crystal; symmetry; functional; remark; result
ScRhIrSi2; #119; DFT-r2SCAN; metallic, and in good metals electrons carry most of the heat; "electronic thermal conductivity κe at 300 K estimated using the Wiedemann-Franz law 37 W m⁻¹ K⁻¹; bulk/shear modulus ratio 1.98; speed of sound (longitudinal) 6.09 km s⁻¹; transverse wave speed cT 3.35 km s⁻¹; Debye velocity 3.73 km s⁻¹; characteristic Debye temperature Θ 446 K; κL,min 1.1 W m⁻¹ K⁻¹"
(NH4)2CrCl5·H2O; #62; r²SCAN+U+rVV10; -; "energy above the hull (EAH) 0.0 meV per atom; calculated density 2.08 g/cm^3"